formula & symmetry & case & functional & low-frequency dielectric constant \\
\hline
BAl₂N₃ & Cc, #9 & ε_biax = -1% in the (100) plane & PBEsol & 9 \\
RbAg₃Te₂ & P3̄m1, #164 & +1.6% biaxial strain parallel to (0001), zero out-of-plane strain & PBEsol & 8 \\